Calculated properties

transition-state theory on r2SCAN+rVV10 (no better than guessing on published processes) gives the initial uptake of diethylzinc with no inhibitor on TiN(100) (bare) versus OH-terminated a-HfO2 at 6.7 per nm² (p_precursor = 10 Pa) (remark: this method missed its lab check on sticking probabilities; first steps on ideal surfaces, not a film's selectivity; one patch of a glass that a learned potential made; the limits are for a further step that takes 1 s or no time; this approach missed its lab check on selectivity; uptake on TiN(100) may be too high) a lower bound on log₁₀(r_TiN(100)/r_HfO2) at 150 °C of -9.8, a lower bound on log₁₀(r_TiN(100)/r_HfO2) at 250 °C of -8.1, a lower bound on log₁₀(r_TiN(100)/r_HfO2) at 350 °C of -6.7, a log10(r_TiN(100)/r_HfO2) upper bound (150 °C) of 0.2, a log10(r_TiN(100)/r_HfO2) upper bound (250 °C) of -4.2 and a log10(r_TiN(100)/r_HfO2) upper bound (350 °C) of -3.3.